DFT results

According to r2SCAN, BiCoS [P213] has a computed band gap of 0.44 eV.